[GGA-PBEsol] Cu4Al (space group R-3m), (10-11) surface, 6.8 Å film: work function = 4.34 eV
[PBE+D3(BJ)] HfSSe (space group Cm): V/N = 23.0 Å³/atom